Calculated properties

LiZrNbCu (Pmm2)
functional: SevenNet-l3i5 (machine-learned potential)
remark: doubtful: it relaxed to a cell whose proportions differ from the given one's by over 8%
volume: 16.8 Å³/atom

PtNi3SiGe3 (Pm)
functional: PBEsol
formation energy: -0.45 eV/atom

orthorhombic WMoRu2Co4 (Amm2, no. 38), biaxially strained by +3% in the (001) plane, cell otherwise fixed
functional: PET-OMat-S (machine-learned potential)
energy relative to the unstrained cell: 39.39 meV/atom
mean in-plane stress, positive in tension: 15.73 GPa

hexagonal boron nitride (BN) (P63/mmc, no. 194)
functional: GFN1-xTB (tight binding)
computed band gap: 3.35 eV
experiment: band gap = 5.9 eV (hexagonal, direct)